At the r2SCAN+rVV10 level, the coincidence interface of Mo(110) with O-terminated α-quartz SiO2(0001) (17:6 heterointerface supercell, azimuthal angle 4.7°, misfit strain of -0.9% and -4.3% accommodated in SiO2) (remark: not checked against measurements; an idealized interface; the partner is strained, as a thick film wouldn't be; the partner has distorted; the bare oxygen-rich face may have a lower form) shows a work of separation between the interfacial Mo layer and the rest of the Mo of 6.50 J/m². According to RPBE, the coincidence interface of Mo(110) with Al-terminated α-Al2O3(0001) (11:4 heterointerface supercell, azimuthal angle 7.1°, misfit strain of 2.4% and -3.9% accommodated in Al2O3) (remark: not checked against measurements; an idealized interface; the partner is strained, as a thick film wouldn't be; its electronic or magnetic state is unsure) has a work of separation between the interfacial Mo layer and the rest of the Mo of 5.23 J/m². According to r2SCAN+rVV10, the coincidence interface of Mo(001) with TiN(001) (8:9 heterointerface supercell, azimuthal angle 45°, misfit strain of -0.7% and -0.7% accommodated in TiN) (remark: not checked against measurements; an idealized interface; a lower structure may exist) has a work of separation between the interfacial Mo layer and the rest of the Mo of 5.53 J/m².